Calculated properties

Crystal  Space group  System  Method  Remark  Result  measured
CsCl-type VRu  -  Co on the vanadium site, 1 out of 16  AM05  doubtful: it includes the strain energy of another functional's geometry  substitution energy 0.29 eV  -
Hf$_4$NiSi  P4/mcc, No. 124  neutral Hf monovacancy, 24-site supercell, all Δμ = 0 relative to the elemental phases  r²SCAN  -  formation energy 3.39 eV  -
NaLiZnTe$_2$  P3m1, No. 156  -  HSE06  -  theoretical band-gap energy 1.77 eV  -
Ba2AuN  R-3m  (11-20) surface, 14.0 Å film  HSE06  -  mean nearest-neighbour (NN) spacing 2.800 Å; z$_{max}$ − z$_{min}$ of the slab's atomic positions 13.05 Å; shortest interatomic contact 2.485 Å  -
Mg$_3$Ga  Pmmn, No. 59  Al on the Ga site, 1 out of 8  HSE06  -  substitution energy 0.33 eV  -
Fr$_2$Sb$_3$  Fmmm, No. 69  -  PBEsol  -  cell volume per atom 48.7 A^3/atom  -
CoAlCl$_6$  -  Rh on the Co site in a sheet, 1 out of 4  PBEsol+U  -  VBM depth below vacuum 6.92 eV  -
Au$_4$InSnSb$_2$  I4/mmm, No. 139  (100) slab, 11.3 Å thick  MS-B86bl  doubtful: it includes the strain energy of another functional's geometry  surface energy γ 0.37 J/m²  -
Sr$_3$MgP  Pm$\bar{3}$m, No. 221  neutral Sr monovacancy, 40-site supercell, all Δμ = 0 relative to the elemental phases  HSE06  doubtful: it includes the strain energy of another functional's geometry  formation energy 2.19 eV  -
Na2PtS2  Immm  (010) surface, 9.9 Å film  mTASK  -  VBM depth below vacuum 4.66 eV  -
ZrTiAg  I4mm, No. 107  -  r²SCAN  -  E$_f$ -0.06 eV per atom  -
Cu4O3  I41/amd  Br substituting for O (site 1 of 2), 1 in 12  r²SCAN  -  substitution energy 2.85 eV  -
ZrAg$_4$  -  (001)-cut slab, parent-cubic {110} orientation, thickness of about 14 Å, with replacement of the outermost silver by cadmium  r²SCAN  -  N(E) within ~0.2 eV of E$_F$ 0.600 states/eV per atom  -
Hf$_8$C$_3$N$_4$  C2/m, No. 12  Zr on the Hf site (next to 1 C and 4 N), 1 out of 16  PET-MAD-S 1.6 (machine-learned potential)  -  substitution energy -0.17 eV  -
Bi$_4$Sb$_2$S$_2$Te$_7$  -  Cd on the Bi site (site 2 of 4) in a sheet, 25% Cd doping  PBEsol+D3(BJ)  -  theoretical widest DOS gap near the Fermi level E$_F$ 0.816 eV; theoretical energy of the lowest unoccupied state relative to the highest occupied state 0.000 eV  -
TiTa$_4$Mn$_5$  P4/mmm, No. 123  (110) slab, 6.4 Å thick  r²SCAN  doubtful  magnetic moment 0.64 μB per atom  -
La2CuZn4Al3  P-4m2  neutral Cu-on-Al antisite (5-fold site), 30-atom cell, from the pure elements  HSE06  doubtful: it includes the strain energy of another functional's geometry  formation energy 0.60 eV  -
HfZr$_4$Ag  P4/mmm, No. 123  (110) slab, 4.4 Å thick  r²SCAN  -  surface energy γ 1.51 J/m²  -
Zr$_2$NbPt$_9$  P4/mmm, No. 123  -  HSE06  doubtful: the average over energy may be far from the value at the Fermi level itself, and can even change the other way  N(E) within ~0.4 eV of E$_F$ 0.489 states/eV per atom  -
ScAu$_2$Zn$_2$Ga  P$\bar{3}$m1, No. 164  -  HSE06  -  theoretical band-gap energy 0.00 eV  -
SrLa$_2$  I4/mmm, No. 139  (110) slab, 13.2 Å thick  WC  doubtful: it includes the strain energy of another functional's geometry  surface energy γ 0.65 J/m²  -
As$_2$Se$_3$  C2/m, No. 12  Te on the As site (3-fold site), 12.5% Te doping  HSE06  -  theoretical widest DOS gap near the Fermi level E$_F$ 0.501 eV; theoretical energy of the lowest unoccupied state relative to the highest occupied state 0.000 eV  undoped As2Se3 (amorphous): optical gap = 1.8 eV (approximate)
GdNiAl$_4$Ge$_2$  R$\bar{3}$m, No. 166  Si on the Ge site, 1 out of 8  PBEsol  -  substitution energy 0.22 eV  -
Fe2Co3  R-3m  -  HSE06  -  N(E) within ~0.2 eV of E$_F$ 0.296 states/eV per atom; spin polarisation near the Fermi level -27.93 %; largest atomic spin magnetic moment 3.127 μB  -
Fe$_7$Co$_2$  P$\bar{3}$m1, No. 164  (10$\bar{1}$0) slab, 3.4 Å thick  PBEsol  -  mean nearest-neighbour (NN) spacing 2.264 Å; z$_{max}$ − z$_{min}$ of the slab's atomic positions 2.381 Å; shortest interatomic contact 2.173 Å  -
ZrPd$_2$Si$_2$  I4/mmm, No. 139  neutral Si monovacancy, cell size N$_{atoms}$ = 25  AM05  -  N(E) within ~0.4 eV of E$_F$ 0.550 states/eV per atom  -
ordered WS$_{1.5}$Te$_{0.5}$  C2/m, No. 12  nanosheet, 1-layer  HSE06+D3(BJ)  doubtful: it includes the strain energy of another functional's geometry  E$_f$ -0.60 eV per atom  -
La$_3$Bi$_2$S  P$\bar{3}$m1, No. 164  P on the S site, 1 out of 4  r²SCAN  -  unit-cell edge length a 4.537 Å; lattice parameter c 11.13 Å; average nearest-neighbor distance at the 6-coordinate dopant site 3.052 Å; relative variation of the volume per atom 0.657 %  -
Ba3PdSn3  P-1  -  PBEsol  -  unit-cell edge length a 4.878 Å; unit cell dimension b 6.642 Å; lattice parameter c 15.65 Å  -
BaTiV2O8  P-3m1  (10-10) surface, 4.8 Å film  vdW-DF3-opt1  -  VBM depth below vacuum 4.32 eV  -
MgLa$_3$Al  Cmcm, No. 63  -  r²SCAN  -  E$_f$ -0.20 eV per atom  -
LaYInGa  F-43m  -  MACE-MPA-0 (machine-learned potential)  -  longitudinal wave speed c$_L$ in a polycrystal 3.576 km s⁻¹; transverse acoustic velocity v$_T$ in polycrystalline form 1.780 km s⁻¹; Debye temperature (elastic) 198.1 K  -